Simulation summary

HSE06-D3(BJ)//r2SCAN+rVV10 run on non-crystalline SiO2 with 4.1 surface OH groups per square nanometer, reaction O-H* + MoF6 → O-MoF5* + HF at a full inhibitor layer of butylphosphonic acid (bound by BuPO3H2 + OH* → PC4H10O3* + H2O; 3.4 per nm²), less one molecule per cell,, lateral cell area: 1.45 nm² (remark: not checked against measurements; an unconfirmed saddle; one patch of a glass that a learned potential made; the slab has a lower form) finished: transition-state energy (relative to the separated reactants) = 0.55 eV, activation barrier (from the adsorbed state) = 1.52 eV
PBE0-D3(BJ) on r2SCAN+rVV10 geometries run on amorphous Si36N22C28H54 (SiCN:H, [H] = 39 at.%), reaction Si-CH3 + HF → Si-F + CH4 of one molecule with one Si-CH3 bond, attack on Si bonded to 2 N and 2 C, cleaving one 1.87 Å bond to C that carries 3 H and 1 Si, at 110°, 111° and 113° to that bond, site chosen for low TS energy (remark: barely checked against measurements; the glass is a bond-switching model; other bonds change too; probably about 0.2 eV too low, to judge by coupled cluster on molecules) finished: transition-state energy (relative to the free gas and the empty glass) = 1.18 eV, activation barrier (from the molecule's lowest state beside the bond) = 1.85 eV
rev-vdW-DF2 on r2SCAN+rVV10 geometries run on amorphous SiO2 containing one OH for every six silicon atoms (simulated as Si36O75H6), reaction Si-O + H2 → Si-H + H-O of one molecule with one Si-O bond, for one 1.64 Å Si–O bond chosen for its low-energy transition state, attacked Si coordinated by 4 O, leaving O by 2 Si, Si–O–Si angle 120° (remark: barely checked against measurements; the glass is a bond-switching model; probably about 0.2 eV too low, to judge by coupled cluster on molecules) finished: transition-state energy (relative to the free gas and the empty glass) = 2.09 eV, activation barrier (from the molecule's lowest state beside the bond) = 2.27 eV
PBE0-D3(BJ) on r2SCAN+rVV10 geometries run on porous OSG low-k dielectric (SiCOH) with Si:CH3 = 3:2 (represented by Si27C18O45H54), reaction Si-CH3 + HCl → Si-Cl + CH4 of one molecule with one Si-CH3 bond, one bond chosen as representative, 1.83 Å long, coordination 3 O + 1 C at the attacked Si and 3 H + 1 Si at the leaving C, angles to the bond at that C 110°, 111°, 111° (remark: barely checked against measurements; the glass is a bond-switching model; probably about 0.2 eV too low, to judge by coupled cluster on molecules) finished: transition-state energy (relative to the free gas and the empty glass) = 1.69 eV, activation barrier (from the molecule's lowest state beside the bond) = 2.09 eV
rev-vdW-DF2//r2SCAN+rVV10 run on Ru(0001) (clean surface), reaction AlMe2(OiPr) → AlMe(OiPr)* + Me* (AlMe2(OiPr) = isopropoxodimethylaluminium) at a full inhibitor layer of acetic acid (bound by AcOH → C2H3O2* + ½ H2; 7.6 per nm²), lateral cell area: 1.57 nm² (remark: not checked against measurements; from a constrained structure, not a true saddle) finished: transition-state energy (relative to the separated reactants) = 3.66 eV, activation barrier (from the adsorbed state) = 4.49 eV
rev-vdW-DF2//r2SCAN+rVV10 run on a-Si3N4 surface bearing 4.3 NH2 groups and 4.3 NH groups per nm², reaction [C5H7O2]* + WCl5 → Cl* + [C5H7O2]WCl4 at a full inhibitor layer of acetylacetone (enol) (bound by Hacac + NH2* → C5H7O2* + NH3; 3.4 per nm²), lateral cell area: 1.16 nm² (remark: not checked against measurements; a higher saddle may lie on the way; from a constrained structure, not a true saddle; its edge-sharing tetrahedra may be unusually reactive; one patch of a glass that a learned potential made; the slab has a lower form) finished: transition-state energy (relative to the separated reactants) = 2.53 eV, activation barrier (from the adsorbed state) = 4.09 eV
ωB97M-V//r2SCAN+rVV10 run on non-crystalline HfO2 with 6.7 surface OH groups per square nanometer, reaction O-H* + Hf(NMe2)4 → O-Hf(NMe2)3* + HNMe2 (Hf(NMe2)4 = tetrakis(dimethylamido)hafnium) at a full inhibitor layer of (dimethylamino)trimethylsilane (bound by SiMe3(NMe2) + H* → SiC3H9* + C2H7N; 2.5 per nm²), less one molecule per cell,, lateral cell area: 1.19 nm² (remark: not checked against measurements; from a constrained structure, not a true saddle; one patch of a glass that a learned potential made) finished: transition-state energy (relative to the separated reactants) = -1.36 eV, shift of the transition-state energy by the inhibitor (inhibited less uninhibited surface, each at its best site) = 0.77 eV
rev-vdW-DF2//r2SCAN+rVV10 run on bare TiN(100), reaction [C4H7O]* + Ru(EtCp)2 → EtCp* + [C4H7O]Ru(EtCp)* (Ru(EtCp)2 = bis(ethylcyclopentadienyl)ruthenium) at a full inhibitor layer of butanal (bound by butanal → C4H7O* + ½ H2; 5.6 per nm²), less one molecule per cell,, 1.78 nm² cell (remark: not checked against measurements; from a constrained structure, not a true saddle) finished: transition-state energy (relative to the separated reactants) = 4.06 eV, activation barrier (from the adsorbed state) = 4.57 eV
r2SCAN+rVV10 run on Mo native oxide, modeled as a-MoO3 with 4.1 OH/nm², reaction [C2H5O]* + Hf(NMe2)4 → NMe2* + [C2H5O]Hf(NMe2)3 (Hf(NMe2)4 = tetrakis(dimethylamido)hafnium) at a full inhibitor layer of ethanol (bound by EtOH + OH* → C2H5O* + H2O; 3.4 per nm²), less one molecule per cell,, lateral cell area: 1.46 nm² (remark: not checked against measurements; a higher saddle may lie on the way; from a constrained structure, not a true saddle; one patch of a glass that a learned potential made) finished: transition-state energy (relative to the separated reactants) = -1.70 eV
rev-vdW-DF2 on r2SCAN+rVV10 geometries run on amorphous SiC:H with a hydrogen content of 42 at.% (simulation cell Si40C44H60), reaction Si-C + H2 → Si-H + H-C of one molecule with one Si-C bond, at one 2.1 Å bond picked for a low product, with the attacked Si bonded to 4 C, and the leaving C to 4 Si at angles of 98°, 109° and 128° to the bond (remark: barely checked against measurements; the glass is a bond-switching model; other bonds change too; probably about 0.2 eV too low, to judge by coupled cluster on molecules) finished: transition-state energy (relative to the free gas and the empty glass) = 2.03 eV, activation barrier (from the molecule's lowest state beside the bond) = 1.09 eV
rev-vdW-DF2 on r2SCAN+rVV10 geometries run on amorphous Zn2SiO4, reaction Si-O + HF → Si-F + H-O of one molecule with one Si-O bond, lowest found in a search over such bonds (remark: barely checked against measurements; a learned potential made the glass; probably about 0.2 eV too low, to judge by coupled cluster on molecules; the search is unsure in glasses with a metal; the molecule may have easier ways to react; a higher saddle may lie on the way) finished: transition-state energy (relative to the free gas and the empty glass) = -0.45 eV
r2SCAN+rVV10 run on organosilicate glass (SiCOH) with CH2 as a quarter of its bridges (modelled as Si32C16O48H32), reaction Si-C + H2 → Si-H + H-C of one molecule with one Si-C bond, at one 1.87 Å bond picked as typical, with the attacked Si bonded to 1 O and 3 C, and the leaving C to 2 H and 2 Si at angles of 109°, 110° and 116° to the bond (remark: barely checked against measurements; the glass is a bond-switching model; other bonds change too; probably about 0.2 eV too low, to judge by coupled cluster on molecules) finished: transition-state energy (relative to the free gas and the empty glass) = 3.05 eV, activation barrier (from the molecule's lowest state beside the bond) = 3.14 eV
optB88-vdW//r2SCAN+rVV10 run on amorphous Al2O3 with 7.2 OH per nm², reaction [C4H4N]* + MoCl5 → Cl* + [C4H4N]MoCl4 at a full inhibitor layer of pyrrole (bound by pyrrole + OH* → C4H4N* + H2O; 2.7 per nm²), less one molecule per cell,, 1.11 nm² cell (remark: not checked against measurements; from a constrained structure, not a true saddle; one patch of a glass that a learned potential made; the slab has a lower form) finished: transition-state energy (relative to the separated reactants) = -0.99 eV, activation barrier (from the adsorbed state) = 0.78 eV
r2SCAN+rVV10 run on bare W(110), reaction [C2H5S]* + Hf(NMe2)4 → NMe2* + [C2H5S]Hf(NMe2)3 (Hf(NMe2)4 = tetrakis(dimethylamido)hafnium) at a full inhibitor layer of ethanethiol (bound by EtSH → C2H5S* + ½ H2; 6.1 per nm²), 1.48 nm² cell (remark: not checked against measurements; from a constrained structure, not a true saddle) finished: transition-state energy (relative to the separated reactants) = 4.27 eV, activation barrier (from the adsorbed state) = 4.82 eV
optB88-vdW//r2SCAN+rVV10 run on Cu(111) (clean surface), reaction [C4H9S]* + AlMe3 → Me* + [C4H9S]AlMe2 (AlMe3 = trimethylaluminium) at a full inhibitor layer of butanethiol (bound by BuSH → C4H9S* + ½ H2; 6.1 per nm²), less one molecule per cell,, lateral cell area: 1.48 nm² (remark: not checked against measurements) finished: transition-state energy (relative to the separated reactants) = 0.71 eV, activation barrier (from the adsorbed state) = 1.29 eV, reaction energy (from the separated reactants to the adsorbed products) = 0.10 eV, reaction energy (from the separated reactants to the separated products) = 0.95 eV
rev-vdW-DF2 on r2SCAN+rVV10 geometries run on a-Si:H with 10 at.% H (H12Si108 model), reaction Si-H + H2O → Si-OH + H2 of one molecule with one Si-H bond, at one 1.49 Å bond picked as typical, with the attacked Si bonded to H at 1.49, H at 1.49, Si at 2.30 and Si at 2.30 Å, and the leaving H to 1 Si (remark: barely checked against measurements; a learned potential made the glass; some cells of the glass have a lower form; probably about 0.2 eV too low, to judge by coupled cluster on molecules) finished: transition-state energy (relative to the free gas and the empty glass) = 1.64 eV
r2SCAN+rVV10 run on non-crystalline TiO2 with 4.1 surface OH groups per square nanometer, reaction MoCl5 → MoCl4* + Cl* at a full inhibitor layer of ethanol (bound by EtOH + OH* → C2H5O* + H2O; 4.1 per nm²), less one molecule per cell,, lateral cell area: 1.46 nm² (remark: not checked against measurements; from a constrained structure, not a true saddle; one patch of a glass that a learned potential made; the constraint may raise the top) finished: transition-state energy (relative to the separated reactants) = -1.32 eV, activation barrier (from the adsorbed state) = 0.21 eV, shift of the transition-state energy by the inhibitor (inhibited less uninhibited surface, each at its best site) = 0.09 eV
rev-vdW-DF2//r2SCAN+rVV10 run on non-crystalline InGaZnO4 with 6.9 surface OH groups per square nanometer, reaction O-H* + Hf(NMe2)4 → O-Hf(NMe2)3* + HNMe2 (Hf(NMe2)4 = tetrakis(dimethylamido)hafnium) at a full inhibitor layer of butanethiol (bound by BuSH + OH* → C4H9S* + H2O; 5.2 per nm²), less one molecule per cell,, lateral cell area: 1.16 nm² (remark: not checked against measurements; a surface atom is drawn up, over an unknown barrier; an unconfirmed saddle; one patch of a glass that a learned potential made; the slab has a lower form) finished: transition-state energy (relative to the separated reactants) = 1.01 eV, activation barrier (from the adsorbed state) = 1.49 eV, shift of the transition-state energy by the inhibitor (inhibited less uninhibited surface, each at its best site) = 2.64 eV
RPBE//r2SCAN+rVV10 run on Mo(110) (clean surface), reaction RuCp2 → C10H9Ru* + H* (by C-H scission; RuCp2 = bis(cyclopentadienyl)ruthenium), lateral cell area: 1.12 nm² (remark: r2SCAN+rVV10 missed its lab check on barriers; crowded by its periodic images) finished: transition-state energy (relative to the separated reactants) = -0.50 eV
rev-vdW-DF2//r2SCAN+rVV10 run on bare TiSi2(001) in the C54 phase, reaction RuCp2 → C10H9Ru* + H* (by C-H scission, with further changes of bonds; RuCp2 = bis(cyclopentadienyl)ruthenium), lateral cell area: 1.57 nm² (remark: r2SCAN+rVV10 missed its lab check on barriers; a higher saddle may lie on the way; other bonds change too; the slab has a lower form) finished: transition-state energy (relative to the separated reactants) = -1.81 eV
HSE06-D3(BJ)//r2SCAN+rVV10 run on Cu native-oxide surrogate, Cu2O(100) with 5.6 bridging OH per square nanometer, reaction O-H* + MoCl5 → O-MoCl4* + HCl at a full inhibitor layer of bis(dimethylamino)dimethylsilane (bound by SiMe2(NMe2)2 + H* → SiC4H12N* + C2H7N; 1.4 per nm²), lateral cell area: 1.43 nm² (remark: not checked against measurements; an unconfirmed saddle; its electronic state is in doubt) finished: transition-state energy (relative to the separated reactants) = -1.24 eV, activation barrier (from the adsorbed state) = 0.90 eV, shift of the transition-state energy by the inhibitor (inhibited less uninhibited surface, each at its best site) = 0.77 eV
r2SCAN+rVV10 run on disordered RuO2 layer on Ru(0001), with 3.8 OH per nm² (a model of ruthenium's native oxide), reaction MoOCl4 → MoOCl3* + Cl*, 1.57 nm² cell (remark: this method missed its lab check on barriers; a lower path may exist; a structure isn't fully relaxed; one patch of a glass that a learned potential made) finished: transition-state energy (relative to the separated reactants) = -1.63 eV